Calculated properties

According to r²SCAN, Sc6GeC2S3 (C2/m) has a reflectivity (450 nm) of 36 %, a reflectivity (550 nm) of 37 %, a reflectivity (633 nm) of 37 % and a reflectivity (650 nm) of 37 %.